DFT results

LaCN2F (P2_1/m)
functional: r2SCAN
avg. distance from F to its 14 NNs: 2.756 Å